{"formula": "the aqueous conversion of [Zn(P2O7)(H2O)4]²⁻ (octahedral, singlet, ligand bound by 2 phosphoryl O) to [Zn(P2O7)(H2O)5]²⁻ (octahedral, singlet, ligand bound by 1 phosphoryl O)", "case": "balanced by liquid water; ligand, in any protonation state: pyrophosphate", "xc": "ωB97M-V/SMD//B3LYP-D4 with no outer waters", "remark": "not checked against measurements", "ΔG⦵ at 25 °C [kJ mol⁻¹]": 28.9}
{"formula": "aqueous conversion of [Sc(OH)4(H2O)2]⁻ (distorted octahedral, singlet) to [Sc(OH)4]⁻ (tetrahedral, singlet)", "case": "balanced by liquid water", "xc": "LC-ωPBE-D3(BJ)/SMD//B3LYP-D4 with no outer waters", "remark": "not checked against measurements", "ΔG⦵ at 25 °C [kJ mol⁻¹]": -25.1}
{"formula": "the aqueous conversion of [In(C2H8N2)(OH)(H2O)3]²⁺ (octahedral, singlet, ligand bound by 2 amine N) to [In(C2H8N2)(OH)(H2O)2]²⁺ (trigonal bipyramidal, singlet, ligand bound by 2 amine N)", "case": "balanced by liquid water; ligand, in any protonation state: ethylenediamine", "xc": "LC-ωPBE-D3(BJ)/SMD//B3LYP-D4 with no outer waters", "remark": "not checked against measurements", "ΔG⦵ at 25 °C [kJ mol⁻¹]": 16.4}
{"formula": "aqueous conversion of [Co(C2H7NO)(H2O)4]³⁺ (octahedral, singlet, ligand bound by 1 alcohol OH and 1 amine N, protonated at coordinated alcohol O) to [Co(C2H7NO)(H2O)5]³⁺ (octahedral, singlet, ligand bound by 1 amine N, protonated at alcohol O)", "case": "balanced by liquid water; ligand, in any protonation state: ethanolamine", "xc": "PBE0-D3(BJ)/SMD//B3LYP-D4 with no outer waters", "remark": "not checked against measurements", "ΔG⦵ at 25 °C [kJ mol⁻¹]": 18.4}
{"formula": "aqueous conversion of [Co(C5H10NO2S)(H2O)3]⁺ (octahedral, quartet, ligand bound by 1 amine N, 1 carboxyl O and 1 thioether S) to [Co(C5H10NO2S)(H2O)2]⁺ (square pyramidal, quartet, ligand bound by 1 amine N, 1 carboxyl O and 1 thioether S)", "case": "balanced by liquid water; ligand, in any protonation state: L-methioninate", "xc": "r2SCAN-D4/SMD//B3LYP-D4 with no outer waters", "remark": "not checked against measurements", "ΔG⦵ at 25 °C [kJ mol⁻¹]": 16.4}
{"formula": "aqueous conversion of [Ce(C2H4NO2)2(H2O)5]⁺ (tricapped trigonal prismatic, doublet, ligand bound by 2 amine N and 2 carboxyl O) to [Ce(C2H4NO2)2(H2O)4]⁺ (square antiprismatic, doublet, ligand bound by 2 amine N and 2 carboxyl O)", "case": "balanced by liquid water; ligand, in any protonation state: glycinate", "xc": "LC-ωPBE-D3(BJ)/SMD//B3LYP-D4 with no outer waters", "remark": "not checked against measurements", "ΔG⦵ at 25 °C [kJ mol⁻¹]": -13.2}
{"formula": "the aqueous conversion of [Ta(CHO2)(OH)4(H2O)] (distorted octahedral, singlet, ligand bound by 1 carboxyl O) to [Ta(CHO2)(OH)4] (octahedral, singlet, ligand bound by 2 carboxyl O)", "case": "balanced by liquid water; ligand, in any protonation state: formate", "xc": "ωB97M-V/SMD//B3LYP-D4 with no outer waters", "remark": "not checked against measurements", "ΔG⦵ at 25 °C [kJ mol⁻¹]": 12.5}
{"formula": "aqueous conversion of [Cu(C7H5O2)(H2O)5]⁺ (octahedral, doublet, ligand bound by 1 carboxyl O) to [Cu(C7H5O2)(H2O)4]⁺ (square pyramidal, doublet, ligand bound by 1 carboxyl O)", "case": "balanced by liquid water; ligand, in any protonation state: benzoate", "xc": "r2SCAN-D4/SMD//B3LYP-D4 with no outer waters", "remark": "not checked against measurements", "ΔG⦵ at 25 °C [kJ mol⁻¹]": 1.3}
{"formula": "the aqueous conversion of [InCl5(H2O)]²⁻ (octahedral, singlet) to [InCl5]²⁻ (trigonal bipyramidal, singlet)", "case": "balanced by liquid water", "xc": "LC-ωPBE-D3(BJ)/SMD//B3LYP-D4 with no outer waters", "remark": "not checked against measurements", "ΔG⦵ at 25 °C [kJ mol⁻¹]": -11.4}
{"formula": "aqueous conversion of [Ni(C3H5NO2S)(H2O)3] (octahedral, triplet, ligand bound by 1 amine N, 1 carboxyl O and 1 thiol S) to [Ni(C3H5NO2S)(H2O)2] (square pyramidal, triplet, ligand bound by 1 amine N, 1 carboxyl O and 1 thiol S)", "case": "balanced by liquid water; ligand, in any protonation state: L-cysteinate", "xc": "ωB97M-V/SMD//B3LYP-D4 with no outer waters", "remark": "not checked against measurements", "ΔG⦵ at 25 °C [kJ mol⁻¹]": 20.1}
{"formula": "aqueous conversion of [Pb(C2H3N3)(H2O)5]²⁺ (distorted pentagonal pyramidal, singlet, ligand bound by 1 ring N, protonated at ring N) to [Pb(C2H3N3)(H2O)3]²⁺ (seesaw, singlet, ligand bound by 1 ring N, protonated at ring N)", "case": "balanced by liquid water; ligand, in any protonation state: 1,2,4-triazole", "xc": "ωB97M-V/SMD//B3LYP-D4 with no outer waters", "remark": "not checked against measurements", "ΔG⦵ at 25 °C [kJ mol⁻¹]": -6.7}
{"formula": "aqueous conversion of [NbO(OH)4(H2O)]⁻ (distorted octahedral, singlet) to [NbO2(OH)2]⁻ (tetrahedral, singlet)", "case": "balanced by liquid water", "xc": "r2SCAN-D4/SMD//B3LYP-D4 with no outer waters", "remark": "not checked against measurements", "ΔG⦵ at 25 °C [kJ mol⁻¹]": 5.9}
{"formula": "aqueous conversion of [Ce(C4H4O6)(H2O)6]²⁺ (square antiprismatic, singlet, ligand bound by 1 alcohol O and 1 carboxyl O, protonated at alcohol O and carboxyl O) to [Ce(C4H4O6)(H2O)6]²⁺ (capped square antiprismatic, singlet, ligand bound by 1 alcohol O, 1 alcohol OH and 1 carboxyl O, protonated at carboxyl O and coordinated alcohol O)", "case": "ligand, in any protonation state: L-tartrate", "xc": "PBE0-D3(BJ)/SMD//B3LYP-D4 with no outer waters", "remark": "not checked against measurements", "ΔG⦵ at 25 °C [kJ mol⁻¹]": 14.2}
{"formula": "aqueous conversion of [Ni(C4H13N3)(H2O)3]²⁺ (octahedral, triplet, ligand bound by 3 amine N) to [Ni(C4H13N3)(H2O)]²⁺ (square planar, singlet, ligand bound by 3 amine N)", "case": "balanced by liquid water; ligand, in any protonation state: diethylenetriamine", "xc": "PBE0-D3(BJ)/SMD//B3LYP-D4 with no outer waters", "remark": "not checked against measurements", "ΔG⦵ at 25 °C [kJ mol⁻¹]": 48.4}
{"formula": "aqueous conversion of [Cd(HPO4)(H2O)5] (distorted octahedral, singlet, ligand bound by 1 phosphoryl O, protonated at phosphoryl O) to [Cd(HPO4)(H2O)4] (trigonal bipyramidal, singlet, ligand bound by 1 phosphoryl O, protonated at phosphoryl O)", "case": "balanced by liquid water; ligand, in any protonation state: phosphate", "xc": "LC-ωPBE-D3(BJ)/SMD//B3LYP-D4 with no outer waters", "remark": "not checked against measurements", "ΔG⦵ at 25 °C [kJ mol⁻¹]": -10.1}
{"formula": "aqueous conversion of [Pb(SO4)(H2O)3] (distorted seesaw, singlet, ligand bound by 1 sulfuryl O) to [Pb(SO4)(H2O)2] (trigonal pyramidal, singlet, ligand bound by 1 sulfuryl O)", "case": "balanced by liquid water; ligand, in any protonation state: sulfate", "xc": "LC-ωPBE-D3(BJ)/SMD//B3LYP-D4 with no outer waters", "remark": "not checked against measurements", "ΔG⦵ at 25 °C [kJ mol⁻¹]": -7.1}